| formula | space group | method | remark | energy of mixing from Y2Pt6Si and Y2Pd6Si in the R-3m structure [meV/atom] |
|---|---|---|---|---|
| triclinic Y2Pd3Pt3Si | P1 | PET-MAD-S 1.6 (machine-learned potential) | doubtful: the cell and its end members may not have kept one structure | -19.44 |